| compound | space group | method | calculated electronic band gap [eV] |
|---|---|---|---|
| Ge₃Sr₃Zn | C2/m | DFT (r2SCAN) | 0.00 |